Simulation summary

freestanding rutile-type GeO2 (P42/mnm) nanosheet with (101) faces and a thickness of 6 cation layers, 2×1 cell, with 1 × (3 O replaced by 2 N) on each face per 46 Å² cell | one-shot HSE06 on r2SCAN+rVV10 orbitals and geometries (remark: this method missed its lab check; the k-mesh can miss a band edge) | ionization energy (IE) from the bulk VBM to the mean vacuum level of the two faces: 9.12 eV
amorphous phase of In-Ga-Zn-O with 2:1:2 cation stoichiometry, H atom (neighbours In at 1.92 Å (which has 5 O), In at 1.92 Å (4 O); nearest O at 2.52 and 2.71 Å) at an O vacancy holding one H (charge -1; as H on metal; the missing O was bonded to 3 In and 1 Ga; nearest metals Ga at 1.8 Å, In at 2.2 Å, In at 2.4 Å, In at 2.5 Å and Ga at 3.4 Å) | HSE06 on r2SCAN geometries (remark: such values missed their lab check, which had only other elements; a learned potential made the glass; it may ionize in a larger cell; metals trap two of the electrons, and in HSE06 such forms are almost never as stable as charge +1; the sign means little, as η is near 1) | ²H QCC (C_Q): -0.035 MHz | asymmetry η_Q of the quadrupole coupling tensor: 0.94
a-HfSiO4, reaction Si-O + NH3 → Si-NH2 + H-O of one molecule with one Si-O bond, mean over 3 typical bonds | r2SCAN on r2SCAN+rVV10 geometries (remark: the same calculation in r2SCAN+rVV10 missed its lab check on reaction energies; a learned potential made the glass; the search is unsure in glasses with a metal; at some sites the attacked bond doesn't fully break; at some sites the search may have missed a lower form) | energy change on reaction, starting from the free gas and the gas-free glass (negative when favoured): 0.46 eV
Si(100)-(2×1) surface with all dimers doubly occupied by F (one per dimer atom), one impact of a neutral 75 eV Ar atom, incident along the normal, aimed at a point 0.1 Å from the highest atom, which is F, on a line that passes 0.11 Å from F 1.5 Å above the top and 0.60 Å from Si at the top, slab at 0 K, depths below the host's highest atom, negative above it | r2SCAN molecular dynamics (remark: one trajectory, not a mean) | net potential-energy increase ΔE_p after 451.6 fs: 32.19 eV | net potential-energy increase ΔE_p after 577.6 fs: 28.10 eV
Si dangling bond with mixed back-bonding (two O, one Si) near SiO2-covered Si(001), model 2, 0.9 Å into the amorphous SiO2 from interface 1, total charge 0, reaction: Si-H + H2S → Si-SH + H2 | HISS (remark: one path at one site in one model; not checked against measurements) | energy barrier from the initial state to the transition state: 1.97 eV | back-reaction barrier, E_b,rev: 1.55 eV | ΔE_rxn: 0.43 eV
a-GaZnO (Ga:Zn = 1:2), Ga atom (with a share of the trapped electrons; neighbours O at 1.84, 1.88 and 1.92 Å; nearest metal Zn at 2.53 Å; 1.54 Å from the defect) at an O vacancy (charge 0; the missing O was bonded to 2 Ga and 2 Zn; nearest metals Ga at 1.5 Å, Zn at 1.5 Å, Ga at 1.9 Å, Zn at 2.9 Å and Ga at 3.5 Å) | r²SCAN (remark: a learned potential made the glass) | s-electron gain inside the atomic sphere vs. the same atom with no defect: 0.07
TiN(001)–monoclinic HfO2(010)–TiN(001) sandwich structure, N vacancy (in the electrode's outer plane; nearest its centre are Ti at 2.2 Å, Ti at 2.2 Å and Ti at 2.2 Å) in a stack | PBEsol on r2SCAN geometries (remark: atoms' shifts narrowly missed their lab check; one small model of the interface; the stack has a lower, rebuilt form) | initial-state ΔBE of N 1s induced by the defect, mean of 3 atoms at 3.0 Å from the defect's centre, the 3rd most positive of 3 sorts at that distance: 0.03 eV | defect-induced N 1s BE shift without final-state effects (one atom 3.0 Å from the defect center, 2nd highest signed value of the 3 site types there): 0.07 eV | initial-state N 1s core-level shift (CLS) in binding energy due to the defect for a single atom at 3.0 Å from its centre (highest in value of 3 inequivalent sites there): 0.15 eV | change in initial-state N 1s binding energy caused by the defect at one atom 3.1 Å from its centre: 0.03 eV | change in initial-state O 1s binding energy caused by the defect at one atom 3.1 Å from its centre: 0.11 eV | average initial-state O 1s BE shift due to the defect for 2 atoms 3.2 Å from its center: 0.07 eV
abstraction reaction Al(C2H5)3 + F → Al(CH3CH)(C2H5)2 + HF in the gas phase | CCSD(T)//ωB97X-D3(BJ) | H(products) − H(reactants) at 298 K: -180.2 kJ/mol
S-substituted tetragonal HfO2 (P42/nmc) with S on 3.12% of the anion sites, stress-free, Hf32O62S2 cell | HSE06 on r2SCAN+rVV10 geometries (remark: not checked against measurements; the tetragonal cell is distorted, and is tetragonal only on average) | computed E_gap (counting any defect levels): 4.88 eV
aminated monoclinic HfO2(001) (bridging NH2: 3.8 nm⁻², bridging OH: 3.8 nm⁻²), F atom (in F2N; bonded to N; F-N 1.39 Å) of reacted NF3 (split into F2N (on N) and F (on Hf)), coverage 0.95 per nm² | r2SCAN ΔSCF on r2SCAN+rVV10 geometries (remark: its lab check passed, but had no case like this; the surface is metastable, as it has a lower form; other products may be lower; less sure, as electrons probably drifted into a level that the hole pulls down) | E_B(F 1s) (adsorbate-free surface E_vac = 0, calibrated to one experimental line): 692.25 eV
acetic acid adsorbed on GaN(10-10), with one NH2 on each top Ga and one H on each top N, coverage 1.01 per nm², intact | r2SCAN+rVV10 (remark: at best metastable, as a reacted form is lower in r2SCAN+rVV10) | Bader net charge on the adsorbed molecule or its fragments: -0.13 e | ΔE_vac on adsorption: 0.10 eV
Si3Ge:Tl (P-4m2, 4.17% of Si sites, [Tl] = 1.5×10²¹ cm⁻³), ordered alloy, periodic array of neutral dopants, site beside 2 Si and 2 Ge, at the undoped r2SCAN lattice, site symmetry mm2, no spin-orbit coupling | r²SCAN (remark: not checked against measurements; another form is close in energy, and other methods may prefer it; the band is ill-defined at some k-points; the mass is rough, as the band is strongly mixed) | Fermi velocity relative to that of the undoped band, corrected for supercell zone folding: 0.97
O interstitial near the SiO2/Si3N4 interface, 1.5 Å into the amorphous Si3N4 from interface 2, bonded to 3 Si at charge +2, bonded to 2 Si at charge -2 | HSE06 (remark: one site in one model; one charge is only metastable; the glass itself may hold the carrier; includes a wider rearrangement of the stack; the defect moves or rebonds away from this site; this method missed its lab check) | E − E_V of amorphous Si3N4 for the vertical +2 → +1 transition: 1.12 eV | reorganisation energy released in charge state +1 after vertical charge transition from +2: 1.24 eV | ΔQ between the relaxed geometries of charge states +2 and +1: 1.8 amu^½ Å
θ-aluminum(III) oxide, Mg-Hf pair (Mg_{Al}–Hf_{Al}), charge +1, spin 1/2, on the Al site with 6 O at a mean 1.93 Å and the Al site with 6 O at a mean 1.93 Å, about C1 symmetry, nucleus: Hf with 6 O at 1.96 to 2.16 Å, part of the defect, 4.69 Å from the atom with the most spin | DD-PBE0 on HSE06 geometries (remark: HSE06, which gave the structure, may spread the hole too far; the isotropic part lacks core polarization) | isotropic hyperfine coupling constant of ¹⁷⁷Hf: -0.08 MHz | axial part (A∥ − A_iso)/2 of the ¹⁷⁷Hf hyperfine tensor: 0.03 MHz
amorphous SiO2 with free OH (rearranged, 0.7 HCl adsorbed per nm²), 1.45 nm² cell | r2SCAN+rVV10 (remark: a rebuilt layer, which a real surface needn't reach; one patch of a glass that a learned potential made) | number of cleaved back bonds in the supercell: 6
SiHI2 adsorbed on Si-terminated Mo3Si(110) precovered with 4.4 Cl per nm², 1.35 nm² cell | rev-vdW-DF2 (remark: the layer rearranges into a higher form than its reference, and a lower one may exist) | net adsorbate charge (Bader partitioning of the electron density): -0.17 e | Δφ on adsorption: 0.01 eV | highest harmonic wavenumber of the adsorbate: 2082 1/cm
amorphous Al3O3N, reaction Al-O + H2 → Al-H + H-O of one molecule with one Al-O bond, at one 1.76 Å bond picked as typical, with the attacked Al bonded to 2 O and 2 N, and the leaving O to 3 Al at angles of 93° and 137° to the bond | PBE0-D3(BJ) on r2SCAN+rVV10 geometries (remark: not checked against measurements; a learned potential made the glass; the search is unsure in glasses with a metal) | pre-reaction complex (PRC) formation energy from the free gas molecule and the empty glass host: 0.48 eV
initially bare Al(110), then modified (added O: 2.2 per nm²), recoil ejection of Al from the surface, kick along the outward normal to the Al atom, which has 6 Al-Al and 2 Al-O bonds to the surface and lies 1.29 Å below the highest atom, 0.90 nm² cell at 0 K, one trajectory after a recoil of 8.335 eV | r2SCAN molecular dynamics | local moment μ_Al (within atomic spheres, t = 71.41 fs): 0.00 μ_B | local moment μ_Al (within atomic spheres, t = 83.03 fs): 0.00 μ_B | local moment μ_Al (within atomic spheres, t = 99.32 fs): 0.00 μ_B | local moment μ_Al (within atomic spheres, t = 119.92 fs): 0.09 μ_B | local moment μ_Al (within atomic spheres, t = 149.8 fs): 0.10 μ_B
amorphous In-Ga-Zn oxide (In:Ga:Zn = 1:4:1), Ga atom (bonded to 4 O; 3.77 Å from the defect) at interstitial H (charge +1; as a hydroxyl; nearest metals Ga at 2.3 Å, Ga at 2.6 Å, In at 2.7 Å, Zn at 3.0 Å and Ga at 3.2 Å) | HSE06 on r2SCAN geometries (remark: such values missed their lab check; a learned potential made the glass) | nuclear quadrupole coupling constant C_Q of ⁷¹Ga: 16.5 MHz
tetragonal (P42/nmc) Hf0.5Zr0.5O2 with Ca on 3.12% of the cation sites, compensating vacancies on 1.56% of the O sites and uncompensated vacancies on 1.56% of the O sites, stress-free, one quasi-random Zr16Hf15CaO62 cell | PBEsol (remark: the same calculation in r2SCAN+rVV10 missed its lab check; functionals disagree widely) | mean strain-clamped static permittivity, electronic plus ionic: 62.8 | smallest principal static relative permittivity, strain-clamped: 21.4 | second-largest principal static permittivity at constant strain: 64.0 | largest principal low-frequency dielectric constant, clamped (fixed strain): 103.0
B4 zinc monoxide, As atom occupying an O lattice site, net spin 0 μB at charge +5 and 1 μB at charge +4, in a metastable form at charge +5 | DD-r2SCAN (remark: it has rearranged away from the named sites; one charge is never the lowest (negative U); the same atoms are lower as another defect; an unsure charge correction; from an extrapolated curve; such values missed their lab check) | Franck–Condon energy E_FC in final charge state +4, from the ground-state geometry of initial charge state +5: 1.96 eV
near-interfacial In DB backed by one O and two As in the Al2O3/InAs(001) heterostructure (In-terminated substrate), 0.7 Å into the InAs from interface 2, the lower cation-terminated (001) face of InAs against Al2O3, total charge 0, reaction: In• + H2 → In-H + H | LC-ωPBE (remark: one path at one site in one model; not checked against measurements) | ΔE(∞), reactants and products each at infinite separation: 1.73 eV
reaction Rh(CH2CHCHCH2)(Cp)* → Rh(CH2CHCCH2)(Cp)* + H* on Rh(111) precovered with 12.7 H per nm², 1.57 nm² cell | rev-vdW-DF2 (remark: the barrier may be too high, as the path starts above the reactants' lowest state) | transition-state C–H bond length for the bond being broken: 1.53 angstrom | magnitude of the imaginary vibrational wavenumber at the saddle point, slab kept rigid: 903 1/cm | net atomic Bader charges summed over the adsorbate in the transition state: 0.07 e | ZPE(TS) − ZPE(reactant state): -0.19 eV
amorphous InGaZnO4 with 6.9 OH per nm², band of the bend of OH bonded to two Zn (the higher in wavenumber of 2 such; one mode per cell) at the reacting site after the step O-H* + HfCl4 → O-HfCl3* + HCl, 1.2 nm² cell | r2SCAN+rVV10 (remark: such values missed their lab check in r2SCAN+rVV10; one small patch, and a learned potential made the glass; the product may have lower forms) | ω_harm: 827 1/cm